Calculated properties

Q: What does DFT (PBEsol) give for GaNi<sub>4</sub>Y<sub>4</sub> in C2/m?
A: The formation energy per atom is -0.50 eV/atom.

Q: What does AM05 give for an AgClCs<sub>2</sub>(001) slab in Cmcm (14.6-Å-thick slab)?
A: The theoretical energy band gap is 0.00 eV.